formula	space group	functional	lowest q = 0 optical phonon frequency ν_opt (minus sign if imaginary) [cm-1]	mean electronic dielectric constant ε_∞	n_∞ (orientational average)	birefringence (n_e − n_o)
AlGaS5	I-4	r2SCAN meta-GGA	-69.94	7.422	2.724	-0.638